Q: What does r2SCAN+rVV10 give for a Cu adatom on Mo(100) (remark: this method missed its lab check on barriers; probably depends on the cell's size; the slab's magnetism may be an artefact)?
A: The Ea (exchange mechanism, adatom with surface atom) is 1.257 eV.

Task: estimate the PBEsol result for an isolated Cu adatom on Cu(100) with 0.25 ML of Sn substituted into the surface layer (remark: not checked against measurements; the adatom is partly embedded, or the surface buckles under it; probably depends on the cell's size; the added element's arrangement is assumed).
Answer: Ea (exchange mechanism, adatom with surface atom) 0.441 eV